Calculated properties

The reaction Hf(CH3)4* → Hf vacancy + Hf(CH3)4(g) at a top Hf atom (originally bonded to 5 F and 1 O) on a-HfO2 with 6.7 F/nm² (1.19 nm² slab cell) was studied in ωB97M-V//r2SCAN+rVV10 (remark: not checked against measurements; a state may be metastable; one patch of a glass that a learned potential made; the surface is metastable, as it has a lower form), where its desorption energy of the etch product equals 3.15 eV.